formula & space group & method & remark & result \\
\hline
ZnSnSbP & I212121 & r²SCAN+rVV10 & the crystal is unstable & reaction energy for release of solid zinc -0.15 eV per Zn atom \\
Rh2AgZn3 & Cmmm & r2SCAN & - & reaction energy for release of solid zinc 0.35 eV per Zn atom; mass fraction released as Zn in the first step 4.3 % \\